Within DD-r²SCAN, iridium in an interstitial position in monoclinic hafnia (net spin 1 μB at charge +2 and 0 μB at charge +1) (remark: the host also self-traps holes; such values missed their lab check) is found to have a vertical optical emission energy, defect to valence band, charge +1 before capture of 1.90 eV and a vertical optical ionization energy, hole to the valence band, initial charge state +2 of 3.86 eV.